compound; space group; case; method; total magnetic moment per atom [Bohr magnetons per atom]
PtNi9; P-6m2; FM ordering; DFT-PBEsol; 0.6
Cr3NiN; P-4m2; at the lattice parameters of Cr3PtN; HSE12; 0.1
MoMn2Al5; I4/mmm; -; optB86b-vdW; 0.5
Fe3PtPdNi7; Pmmm; -; DFT (LDA); 1.1
MnTiF6; P-1; -; DFT-r2SCAN; 0.0
ScBi3Ru2O9; C2/m; -; DFT-HSE06; 0.1
PuSbTe; P4/nmm; -; DFT-HSE06; 1.7
MnPt2Ni3; Pmmm; external pressure of 12 GPa; DFT-r2SCAN; 1.1